First-principles data

When SrBaO20 (P422, #89) (+1% strain applied along the [110] axis) is calculated with PBE+D3(BJ), the DOS within ~0.4 eV of E_F is 0.592 states/eV per atom, the E_strained − E_unstrained is 0.072 meV per atom and the uniaxial tensile stress (negative in compression) is 0.331 GPa.

When RuCoNi2Si8 (Cmmm) (+2.25% biaxial strain in the (001) plane, other dimensions held) is calculated with LDA (VWN), the DOS within ~0.4 eV of E_F is 0.297 states/eV per atom.

When L10 MnGa (P4/mmm) (spins alternating (110) planes) is calculated with DFT-PBEsol, the DOS within ~0.4 eV of E_F is 0.739 states/eV per atom, the highest spin moment of any atom is 2.704 μB and the E − E_FM (FM-initialized reference) is 109.6 meV per Mn atom.

When ZrWO2 (P-6) is calculated with DFT-r2SCAN, the DOS within ~0.4 eV of E_F is 0.514 states/eV per atom.

When HfSi (P63/mmc, #194) (starting model isostructural with NiAs) is calculated with DFT-PBEsol, the DOS within ~0.4 eV of E_F is 0.334 states/eV per atom.

When NbV2TiO8 (C2/m, #12) is calculated with BLYP, the DOS within ~0.4 eV of E_F is 0.471 states/eV per atom, the degree of spin polarisation around E_F is 92.28 % and the highest spin moment of any atom is 1.337 μB.

We ran r2SCAN+D3(BJ)-ATM+SOC on Bi2NbO6 (Pbca, #61) (pressure: 10 GPa) and found that its DOS within ~0.4 eV of E_F is 0.365 states/eV per atom.

We ran DFT (LDA) on Sn2Ni9Sb (I4/mmm, #139) (-1.5% strain applied along the [100] axis) (remark: doubtful: the average over energy may be far from the value at the Fermi level itself, and can even change the other way) and found that its DOS within ~0.4 eV of E_F is 0.895 states/eV per atom.